{"compound": "TiPdNi2Si4", "space_group": "Pm, #6", "method": "LDA", "volume per atom [Å³/atom]": 13}
{"compound": "ZrNbCN", "space_group": "P4/mmm", "system": "+0.5% biaxial strain in the (001) plane", "method": "GGA-PBEsol", "average DOS within approximately ±0.2 eV of the Fermi level [states/eV per atom]": 0.362, "mean Fermi velocity ⟨vF⟩ [10⁵ m/s]": 7.819, "E_strained − E_unstrained [meV atom⁻¹]": 1.175, "average in-plane stress (tensile positive) [GPa]": 3.361}
{"compound": "ordered CdS0.5Se0.5", "space_group": "R3m, #160", "method": "PET-OMAD-S (machine-learned potential)", "volume per atom [Å³/atom]": 26}
{"compound": "HfTi2N2O", "space_group": "I4mm, #107", "system": "-4.5% (001) biaxial strain", "method": "GGA-PBE", "average DOS within approximately ±0.2 eV of the Fermi level [states/eV per atom]": 0.343}
{"compound": "ordered Zr0.125Ti0.875N", "space_group": "P2/m, #10", "method": "GGA-PBEsol", "ΔHf [eV per atom]": -1.9}
{"compound": "Fe2RhCo", "space_group": "Cmmm, #65", "system": "+1% (100) biaxial strain", "method": "GGA-PBEsol", "cell parameter a [Å]": 5.660, "b-axis lattice constant [Å]": 11.78, "c lattice constant [Å]": 2.895, "crystallographic density Dx [g/cm³]": 9.416, "mean NN distance [Å]": 2.474, "minimum first-shell distance around Rh [Å]": 2.534}
{"compound": "Ag2Sn2C3", "space_group": "R3m, #160", "method": "GGA-PBEsol", "ΔHf [eV per atom]": 1.2}
{"compound": "cubic NaTaO3", "space_group": "Pm-3m", "system": "+3% uniaxial strain along [001], other dimensions held", "method": "SevenNet-0+D3(BJ) (machine-learned potential)", "min. optical phonon freq. at Γ (imag. as negative) [cm⁻¹]": -186.6}
{"compound": "InCrO3", "space_group": "Pna21, #33", "system": "+0.8% (100) biaxial strain", "method": "PW91", "conduction-band effective mass [m_e]": 0.35}
{"compound": "TiSSe", "space_group": "P-3m1, #164", "system": "ε_[1-100] = -1%, uniaxial", "method": "PBE+D3(BJ)", "cell parameter a [Å]": 3.388, "c lattice constant [Å]": 11.43, "crystallographic density Dx [g/cm³]": 4.617, "mean NN distance [Å]": 2.468, "minimum first-shell distance around Ti [Å]": 2.414, "d_max from Ti to its first coordination shell [Å]": 2.528}
{"compound": "AlSb", "method": "GW (G0W0 from PBE)", "calculated energy gap [eV]": 1.8, "experiment": "band gap 1.62 eV (zincblende)"}
{"compound": "TaVMoO8", "space_group": "P1, #1", "system": "P1 chemical order, 100% hetero-pairs", "method": "GGA-PBEsol", "ΔHf [eV per atom]": -2.3}